Within LDA, ordered Sc0.75Al0.25N (P-43m) is found to have a mean electron mass of 0.50 m_e.

GaAl6N7 (R3m) (+3% (0001) biaxial strain) was studied in PET-OMAD-S+D3(BJ) (machine-learned potential), where its volume equals 10.9 Å³/atom.

ordered W0.5Mo1.5N (Cm) (-4.5% (001) biaxial strain) was studied in LAK, where its density of states within about 0.4 eV of the Fermi level equals 0.475 states/eV per atom.

Within PBE, Co3ZnSi5 (P3m1) (+1.2% (0001) biaxial strain) (remark: doubtful) is found to have a density of states within about 0.2 eV of the Fermi level of 0.510 states/eV per atom and an energy relative to the unstrained cell of 2.856 meV/atom.

ZrAgZnC2 (I-4m2) (at 6 GPa) was studied in LDA, where its volume equals 17.2 Å³/atom.

Within MACE-MPA-0 (machine-learned potential), Fe2CoNi (P4/mmm) (+0.5% biaxial strain in the (001) plane) is found to have an energy relative to the unstrained cell of 0.257 meV/atom and a mean in-plane stress, positive in tension of 0.720 GPa.

ordered Ge0.5Si0.5C (P6_3mc) (constrained to the SnSiC2 lattice) was studied in PBE, where its bulk modulus equals 86 GPa.

Within PET-OMat-S (machine-learned potential), iron selenide (Fm-3m) (remark: not the ground state; doubtful: it includes the strain energy of another functional's geometry) is found to have an energy relative to the P4/nmm structure of 356.7 meV/atom.

Within GFN1-xTB (tight binding), B4N3P (R-3m) (+3% shear strain between [1-100] and [11-20]) is found to have an energy relative to the unstrained cell of 4.988 meV/atom and a shear stress of 4.891 GPa.

Mg3Zr2O7 (Cmc2_1) was studied in LAK (remark: doubtful: it includes the strain energy of another functional's geometry), where its energy of formation equals -3.31 eV/atom.

copper aluminum oxide (R3m) was studied in PBE, where its energy of formation equals -1.65 eV/atom.

B3 magnesium sulfide was studied in r²SCAN (remark: doubtful: it includes the strain energy of another functional's geometry), where its energy of formation equals -1.67 eV/atom. Experimentally, MgS (niningerite, Fm-3m) has a formation enthalpy of -348 kJ/mol, or -1.8 eV/atom (298.15 K).